ZnO, sulfur-vacancy pair (S_O–V_Zn), charge state 0, Cs symmetry | RPBE at r2SCAN's lattice | sulfur–oxygen bond distance in the defect center 1.769 angstrom